DFT results

HSE06 hybrid DFT gives Cs₂LiAlAsP (space group P1̄) a theoretical least direct gap of 2.32 eV and a theoretical band gap with spin-orbit coupling of 2.26 eV. r2SCAN meta-GGA gives Ta₂Co₂AlSb (space group I4̄2d) an energy of formation of -0.3 eV per atom. r2SCAN meta-GGA predicts that NaCuS₂ (space group C2/m) has an energy of formation of -0.6 eV per atom. r2SCAN meta-GGA gives CsCl-type LiAu an energy of formation of -0.5 eV per atom. r2SCAN meta-GGA gives the (121) facet of WRe₂Fe₂CoP₃ (space group Pnma) a surface energy of 2.2 J/m². HSE06+D3 gives YAlTe₃ (space group Cmc2₁) a net moment of 0.0 μB per atom. r²SCANh predicts that Y₁₇Fe₆SbO₃₆ (space group P1) (remark: the magnetic order is undecided) has a net moment of 0.5 μB per atom. r2SCAN meta-GGA predicts that luzonite-type In₀.₂₅Ga₀.₇₅P has an electronic permittivity by r2SCAN of 9.49. RPBE predicts that the (100) facet of PbLa₃Sb₄Se₄S₈ (space group P1) (remark: on the S side of (100), O next to La, H to La and S, at a higher saddle than the lowest, with the bond at 1.38 Å) has a transition-state energy for splitting H2O in RPBE of 0.31 eV. r²SCAN+rVV10 gives Li₃La₃Sb₄ (space group I4̄3d) a net moment of 0.0 μB per atom. r2SCAN meta-GGA predicts that Rh3As2Se4 (space group Pbca) has an energy of formation of -0.6 eV per atom. r2SCAN meta-GGA predicts that Sc₂Ir₂O₇ (space group Fd3̄m) has a density of 8.14 g/cm³, an energy above competing phases of 87 meV/atom, a cohesive energy of 6.02 eV/atom and a states at Fermi level of 0.23 per eV per atom. r²SCAN+rVV10 predicts that CsDyS₂ (space group P6₃/mmc) has a bulk modulus of 48 GPa. DFT (PBEsol) predicts that UMg₁₅Hf₁₅VB₆₄ (space group P6/mmm) (remark: the magnetic order is undecided) has a largest atomic moment of 0.62 μB, a magnetisation of 0.01 T and a size of the spin polarisation at Fermi level of 10 %. the study of doping limits (r²SCAN, against HSE06's band edges) gives CuAl₅O₈ (space group F4̄3m) a p-type doping limit above the valence-band top of -0.15 eV and a n-type doping limit below the conduction-band bottom of 4.15 eV. r2SCAN meta-GGA predicts that CuZn2InSe4 (space group I-42m) has a volume of 24 Å³ per atom. r2SCAN meta-GGA gives Cu₃Cd₂Ga (space group R3̄m) a shear modulus of 57 GPa and a Young's modulus of 147 GPa. the study of adsorption in HSE06+D4 (starting from r²SCAN's structures) gives the (110) facet of LiMgN (space group F4̄3m) (remark: at this coverage) an adsorption energy of H by HSE06+D4 of -1.16 eV. r2SCAN meta-GGA predicts that SrNb₃F₉ (space group P1̄) has a net moment of 0.0 μB per atom. r²SCAN+rVV10 gives the (10-1) surface of C12As4N12BrF31 (space group P1) a surface energy of 0.1 J/m². r2SCAN meta-GGA predicts that NiAu₂Ga₆ (space group P3̄m1) has an energy of formation of -0.3 eV per atom. r2SCAN meta-GGA gives the (101̄3) facet of ZrNbC₂ (space group P6₃/mmc) a work function of 3.5 eV. a fit to the RPA's screening (on r²SCAN's bands) gives SrLaAlTiO₆ (space group F4̄3m) an inverse range of the screening of 1.48 Å⁻¹. r2SCAN meta-GGA gives V5O9 (space group P-1) a net moment of 0.0 μB per atom.